Simulation summary

formula, space group, functional, result, expt.
scandium dichloride (ScCl2), R3m, PBEsol, ρ_calc 2.76 g cm⁻³; total DOS at the Fermi energy 0.24 per eV per atom, -
rhombohedral iron trifluoride, -, r2SCAN+U, ρ_calc 3.66 g cm⁻³, density 3.52 g/cm³ (293 K)
I-copper tungsten sulfide, -, r2SCAN+D4, ρ_calc 4.91 g cm⁻³; formation energy ΔE_cp relative to the most competing phases 29 meV/atom, -
Cd2SbI, I-42d, r2SCAN, ρ_calc 5.16 g cm⁻³; formation energy ΔE_cp relative to the most competing phases 20 meV/atom; cohesive energy per atom 1.81 eV per atom, -
intermetallic FeCuBe2, P4/mmm, r2SCAN, ρ_calc 5.97 g cm⁻³; cohesive energy per atom 4.13 eV per atom; total DOS at the Fermi energy 0.309 per eV per atom, -
SbTe, Fm-3m, r2SCAN+rVV10, ρ_calc 6.73 g cm⁻³; formation energy ΔE_cp relative to the most competing phases 139 meV/atom; cohesive energy per atom 2.62 eV per atom; total DOS at the Fermi energy 0.59 per eV per atom, -
lead diiodide (PbI2), P63/mmc, rev-vdW-DF2, ρ_calc 6.08 g cm⁻³; formation energy ΔE_cp relative to the most competing phases 75 meV/atom, PbI2 (P-3m1): density 6.16 g/cm³ (specific gravity)
sodium scandium sulfide (NaScS2), R-3m, r2SCAN, ρ_calc 2.73 g cm⁻³; formation energy ΔE_cp relative to the most competing phases -168 meV/atom; cohesive energy per atom 4.77 eV per atom, -